{"formula": "melt-quenched amorphous Ga11.2Ge11.2In11.2Zn5O61.2", "xc": "r²SCAN+rVV10", "remark": "a learned potential made the glass", "electronic dielectric constant": 3.64, "static dielectric constant": 11.1}
{"formula": "melt-quenched amorphous Si33.6Sr7.9O25.8N32.8", "xc": "r²SCAN+rVV10", "remark": "a learned potential made the glass", "density [g/cm³]": 3.17}
{"formula": "melt-quenched amorphous Hf29.6Al4.4O65.9", "xc": "r²SCAN+rVV10", "remark": "a learned potential made the glass", "density [g/cm³]": 8.880, "Young's modulus [GPa]": 152.738, "mean coordination of the cations": 6.207, "mean bond length [Å]": 2.080, "formation energy [eV/atom]": -3.665}
{"formula": "melt-quenched amorphous In26.5Mg5.7Ge5.3Zn3.3O59.3", "xc": "r²SCAN with HSE06's shift", "remark": "a learned potential made the glass", "refractive index at 633 nm": 2.040}
{"formula": "melt-quenched amorphous GeSiTeS (atomic ratio Ge:Si:Te:S = 22:24:6:48)", "xc": "r²SCAN with HSE06's shift", "remark": "a learned potential made the glass; this method failed a lab check: Tauc gap, between like materials", "calculated Tauc gap [eV]": 1.452}
{"formula": "amorphous Ge58Si42 oxide", "xc": "r²SCAN with HSE06's shift", "remark": "a learned potential made the glass", "calculated Tauc gap [eV]": 5.243, "refractive index at 633 nm": 1.566}
{"formula": "melt-quenched amorphous Hf17.5La10.6Al8.4O63.5", "xc": "r²SCAN+rVV10", "remark": "a learned potential made the glass", "harmonic heat capacity (100 K) [J/(g K)]": 0.140, "harmonic heat capacity (150 K) [J/(g K)]": 0.206, "harmonic heat capacity (200 K) [J/(g K)]": 0.257, "harmonic heat capacity (250 K) [J/(g K)]": 0.296, "harmonic heat capacity (300 K) [J/(g K)]": 0.324, "harmonic heat capacity (400 K) [J/(g K)]": 0.360}
{"formula": "amorphous Al75P25 oxide", "xc": "r²SCAN+rVV10", "remark": "a learned potential made the glass", "harmonic heat capacity (100 K) [J/(g K)]": 0.241, "harmonic heat capacity (150 K) [J/(g K)]": 0.403, "harmonic heat capacity (200 K) [J/(g K)]": 0.546, "harmonic heat capacity (250 K) [J/(g K)]": 0.664, "harmonic heat capacity (300 K) [J/(g K)]": 0.760, "harmonic heat capacity (400 K) [J/(g K)]": 0.899}
{"formula": "amorphous C38H33Si29 at 2.379 g/cm³", "xc": "r²SCAN with HSE06's shift", "remark": "a learned potential made the glass; this method failed a lab check: refractive index", "refractive index at 633 nm": 2.340}
{"formula": "melt-quenched amorphous GeSiAsSe (atomic ratio Ge:Si:As:Se = 30:12:28:30)", "xc": "r²SCAN+rVV10", "remark": "a learned potential made the glass", "density [g/cm³]": 4.50}
{"formula": "amorphous Al67Si33 oxide", "xc": "r²SCAN+rVV10", "remark": "a learned potential made the glass", "density [g/cm³]": 2.84}
{"formula": "melt-quenched amorphous Hf15.7Ta15.1O69.2", "xc": "r²SCAN+rVV10", "remark": "a learned potential made the glass", "electronic dielectric constant": 4.43, "static dielectric constant": 19.2}